{"formula": "CsSc2O2N", "sg": "P-3m1", "xc": "r2SCAN+rVV10", "bulk modulus B0 [GPa]": 132}
{"formula": "ScHfTi2N4", "sg": "R3m", "xc": "r²SCAN", "bulk modulus B0 [GPa]": 262}
{"formula": "GeTe2", "sg": "P42/nmc", "xc": "r2SCAN+D4", "bulk modulus B0 [GPa]": 22}
{"formula": "NaTi5O4", "sg": "R3m", "xc": "r2SCAN+rVV10", "bulk modulus B0 [GPa]": 168}